Task: estimate the GGA-PBE result for rhombohedral BiCr₂O₆Y (R3, no. 146).
Answer: density 6.524 g/cm³, mean distance to the nearest neighbour 2.085 Å, lattice constant a 5.531 Å, lattice constant c 14.35 Å and mean distance from the Y site to its 6 nearest neighbours 2.259 Å

Q: What does r²SCAN give for anatase-type iridium oxide?
A: The density is 10.30 g/cm³, the mean distance to the nearest neighbour is 1.977 Å, the lattice constant a is 3.886 Å and the shortest distance from Ir to another atom is 1.977 Å.
Experimentally, IrO2 (P42/mnm) has a density of 11.655 g/cm³.

Q: What does GGA-PBEsol give for Au2NiSn (F-43m)?
A: The density is 14.28 g/cm³, the mean distance to the nearest neighbour is 2.784 Å, the lattice constant a is 6.429 Å and the mean distance from the Au site to its 8 nearest neighbours is 2.784 Å.

Q: What does r²SCAN give for zinc-blende GaBi (F-43m) (+0.8% uniaxial strain along [001])?
A: The density is 7.197 g/cm³, the mean distance to the nearest neighbour is 2.754 Å, the shortest distance from Bi to its first shell of neighbours is 2.754 Å, the longest distance from Bi to its first shell of neighbours is 2.754 Å and the mean transverse strain is -0.264 %.